Computed values

Task: estimate the N12 result for SrHfTeO6 (P312).
Answer: bulk modulus 95 GPa

Q: What does PBEsol give for Sc2InTe (P63/mmc) (on the lattice of Sc2InSe)?
A: The bulk modulus is 104 GPa.

Task: estimate the vdW-DF-C09 result for LiSr2AuO4 (P4/mmm).
Answer: bulk modulus 99 GPa

Task: estimate the SevenNet-0 (machine-learned potential) result for Li2NbVS4 (P-6m2).
Answer: bulk modulus 69 GPa

Task: estimate the r²SCAN result for Hg2Zn4SeTe5 (P3m1).
Answer: bulk modulus 47 GPa

Task: estimate the HSE06 result for Ba2RuCdN (P4/mmm) (fixed Ba2RuZnN cell).
Answer: bulk modulus 66 GPa

Task: estimate the PBEsol result for CuNbO3 (C2/m).
Answer: bulk modulus 46 GPa

Task: estimate the SevenNet-0 (machine-learned potential) result for GaB2NP2 (P3m1).
Answer: bulk modulus 122 GPa

Task: estimate the SevenNet-l3i5+D3(BJ) (machine-learned potential) result for Y2ScInO6 (R-3).
Answer: bulk modulus 124 GPa

Task: estimate the PET-OMat-S (machine-learned potential) result for Mn3Pb (Pm-3m) (remark: not the ground state).
Answer: bulk modulus 37 GPa

Q: What does PET-OMAD-S (machine-learned potential) give for SC16 gallium arsenide?
A: The bulk modulus is 60 GPa.
As measured, GaAs (cubic, F-43m) has a bulk modulus of 75 GPa.

Q: What does MACE-MPA-0 (machine-learned potential) give for MgNi2O3 (Immm)?
A: The bulk modulus is 154 GPa.

Task: estimate the PET-OMAD-S (machine-learned potential) result for CuZnHgBTe4 (I-4).
Answer: bulk modulus 57 GPa

Q: What does PET-MAD-S 1.6 (machine-learned potential) give for BaSrIn2Al2Te8 (P422)?
A: The bulk modulus is 24 GPa.

Q: What does MACE-MPA-0 (machine-learned potential) give for Y3Co7Au2 (R-3m)?
A: The bulk modulus is 121 GPa.

Q: What does PBEsol give for Cs2CdPb (Cmcm)?
A: The bulk modulus is 11 GPa.

Task: estimate the r²SCAN result for TiRuRhTl (F-43m) (fixed TiRuRhAl cell).
Answer: bulk modulus 369 GPa

Q: What does PET-OMat-S+D3(BJ) (machine-learned potential) give for Ba4BiI5 (Immm)?
A: The bulk modulus is 18 GPa.

Q: What does EAM (force field) give for Au7Cu2 (C2/m)?
A: The bulk modulus is 160 GPa.

Task: estimate the MEAM (force field) result for MnCo7 (Fm-3m).
Answer: bulk modulus 193 GPa

Q: What does MACE-MPA-0 (machine-learned potential) give for ordered Hf0.5Zr0.5Cr2 (P-3m1)?
A: The bulk modulus is 187 GPa.

Task: estimate the PBEsol result for NaCuI6 (P-1) (on the lattice of NaAuI6).
Answer: bulk modulus 6 GPa

Task: estimate the PBEsol result for FeCo2S4 (C2/m).
Answer: bulk modulus 121 GPa

Task: estimate the PBEsol result for CrPS2 (C2/m) (remark: doubtful: it relaxed to a cell whose proportions differ from the given one's by over 8%).
Answer: bulk modulus 71 GPa

Task: estimate the EAM (force field) result for FeCoNi3 (Cmcm).
Answer: bulk modulus 164 GPa

Task: estimate the r²SCAN result for Lu2AsTe (P6_3/mmc) (fixed Sc2AsTe cell).
Answer: bulk modulus 114 GPa

Q: What does MACE-MPA-0 (machine-learned potential) give for Cs3In3As2 (R-3m)?
A: The bulk modulus is 14 GPa.

Q: What does vdW-DF2 give for NaO2Cl (Cmcm)?
A: The bulk modulus is 22 GPa.

Task: estimate the SevenNet-l3i5 (machine-learned potential) result for Al7N3Sb2As2 (P1).
Answer: bulk modulus 86 GPa

Task: estimate the EAM (force field) result for Co4Pd5 (I4/mmm).
Answer: bulk modulus 195 GPa

Q: What does PET-OMAD-S (machine-learned potential) give for Zr6AlSi (P-6m2)?
A: The bulk modulus is 107 GPa.

Task: estimate the SevenNet-0 (machine-learned potential) result for La4AgSe7 (C2/m).
Answer: bulk modulus 51 GPa